CsSnCl$_{3}$ (I4/mcm) / HSE / enthalpy of formation -1.51 eV atom⁻¹
BaCu$_{2}$P$_{4}$ (Fddd) / HSE / enthalpy of formation -0.38 eV atom⁻¹
Zn2AsN3 (Cmc21) / vdW-DF3-opt1 / enthalpy of formation -0.07 eV atom⁻¹
Ge$_{11}$Si$_{5}$ (P3m1) / SOGGA (remark: doubtful: it includes the strain energy of another functional's geometry) / enthalpy of formation 0.02 eV atom⁻¹
Ta3Ru4Cu (Pmmm) / r²SCAN / enthalpy of formation -0.35 eV atom⁻¹
RbHI2 (I4/mcm) / MACE-MPA-0 (machine-learned potential) / enthalpy of formation -0.91 eV atom⁻¹
BeGeN2 (I-42d) / HSE / enthalpy of formation -0.68 eV atom⁻¹
BaLa$_{2}$Cu (P4mm) / AM05 / enthalpy of formation 0.05 eV atom⁻¹
TiMo$_{2}$Ru$_{3}$ (P4/mmm) / RPA@r²SCAN / enthalpy of formation -0.12 eV atom⁻¹
CaIr$_{2}$SiP (I4mm) / rSCAN / enthalpy of formation -0.98 eV atom⁻¹
Cu$_{2}$TeI$_{3}$Br$_{3}$ (P1) / HSE06+D3(BJ) (remark: doubtful: this method may have relaxed the cell to another structure than the given one) / enthalpy of formation -0.50 eV atom⁻¹
Sr$_{2}$GeS$_{4}$ (P2$_{1}$/m) / AM05 / enthalpy of formation -1.45 eV atom⁻¹